Computed values

Within r2SCAN+rVV10, an isolated Sn adatom at the B-type step (triangular microfacet) on Ru(0001) (remark: this method missed its lab check on barriers; the slab's magnetism may be an artefact) is found to have an E_d for hopping along the lower side of the step edge of 0.375 eV.